We ran SevenNet-0 (machine-learned potential) on N substituting for O (NO) (site 2 of 6) in niobium titanium oxide NbTi₃O₈ (Pmm2) (1 in 16) and found that its substitution energy is 2.96 eV.

When intermetallic TaMo(010) surface (C2/m) (4.5 Å film) is calculated with HISS+SOC, the work function Φ is 4.65 eV.

When Li4AgCu (Amm2) is calculated with HISS, the density of states within about 0.4 eV of the Fermi energy is 0.286 states/eV per atom.

We ran DFT-r2SCAN on In substituting for Nb in NbPd2 (Immm) (1 in 9) and found that its unit-cell parameter a is 2.870 angstrom, its b-axis lattice constant is 3.883 angstrom, its c is 8.455 angstrom, its mean dopant–neighbour distance over the 12 closest atoms is 2.842 angstrom and its relative change in volume per atom is 0.819 %.

We ran DFT-PBEsol on intermetallic La₃Co₃Bi(0001) surface (P6₃/m) (10.6 Å film) and found that its surface formation energy is 1.01 J/m2.

When a (101) film of barium cobalt nitride BaCo₂N₂ (about 8 Å thick (on the ordered crystal's own axes), with Fe for the outermost Co) is calculated with DFT-PBEsol, the magnetization M is 0.11 μ_B/atom.

We ran DFT-r2SCAN on the (001) surface of ZrPtGe (Pnma) (11.5 Å film) and found that its work function Φ is 4.04 eV.

When neutral antisite Mo on the W sublattice (MoW) (site 3 of 3) in intermetallic NbW₆Mo (P4/mmm) (32-atom cell, from the pure elements) is calculated with vdW-DF-cx (remark: doubtful: it includes the strain energy of another functional's geometry), the formation energy is -0.02 eV.